Calculated properties

r2SCAN+rVV10 predicts that Pca2₁ Hf0.5Zr0.5O2 with 6.25% Ce on the cation sites (-1% biaxial strain relative to the polar phase's (001) plane, lowest-energy orientation for this phase, one Hf15Zr15Ce2O64 SQS cell) has a Bader charge of Ce (average) of 2.41 e, a Bader charge of Hf (average) of 2.73 e, a Bader charge of Zr (average) of 2.69 e and a Bader charge of O (average) of -1.34 e.